Calculated properties

Q: What does TPSS give for HfTiV2O8 [C222] (remark: doubtful: it includes the strain energy of another functional's geometry)?
A: The enthalpy of mixing ΔH_mix from the I-4m2 end members TiVO4 and HfVO4 is 1.611 meV per atom.